{"formula": "orthorhombic TiTaGe2Si2", "sg": "F222", "xc": "r²SCAN", "density of states within about 0.2 eV of the Fermi level [states/eV per atom]": 0.263}